Computed values

Task: estimate the DFT-r2SCAN result for an O atom (bonded to 1 In, 1 Ga and 2 Zn; 3.57 Å from the defect) at an O vacancy (charge 0; the missing O was bonded to 1 In, 1 Ga and 2 Zn; nearest metals Zn at 1.4 Å, Zn at 1.7 Å, In at 2.3 Å, Ga at 2.7 Å and Ga at 3.1 Å) in amorphous InGaZnO4 (cooled at 3 K/ps) (remark: such values missed their lab check; a learned potential made the glass; includes a lasting rearrangement of the glass).
Answer: NQCC C_Q for ¹⁷O -4.01 MHz and electric field gradient asymmetry parameter 0.25